First-principles data

Compound & Case & Theory & Elastic strain energy [meV per atom] & Average in-plane stress (tensile positive) [GPa] \\
\hline
AuCu3-type Sn3Th & -3% biaxial strain parallel to (001), zero out-of-plane strain & PET-MAD-S 1.6 (machine-learned potential) & 26.23 & -5.883 \\